First-principles data

CeFe2P2 (I4/mmm), (100) surface, 7.6 Å film; MACE-MPA-0 (machine-learned potential); surface energy: 1.69 J/m2